{"formula": "Nb2O5", "sg": "P212121", "xc": "r2SCAN meta-GGA", "m_h* along a [m_e]": 2.1, "m*_h,b [m_e]": 7.9, "c-axis hole mass m_h,c [m_e]": 9.5}
{"formula": "SrNiSn", "sg": "C2/m, No. 12", "xc": "r2SCAN meta-GGA", "single-crystal elastic constant C46 [GPa]": 6.7}